low-density a-InGaZnO₄ model with ρ = 5.53 g·cm⁻³, O atom (neighbours Ga at 1.87 Å (which has 4 O), Ga at 1.91 Å (3 O), In at 2.12 Å (5 O); 3.0 Å from the defect) at an O vacancy (charge 0; the missing O was bonded to 1 In, 1 Ga and 1 Zn; nearest metals Ga at 1.5 Å, Zn at 1.7 Å, In at 2.1 Å, Ga at 2.8 Å and Ga at 3.3 Å) by r2SCAN with a full core hole (remark: such values missed their lab check; a learned potential made the glass) -> ΔE_onset (O K-edge XAS, relative to the same atom without the defect) -0.47 eV, O K-edge XAS centroid shift vs. the same atom in the defect-free structure 0.01 eV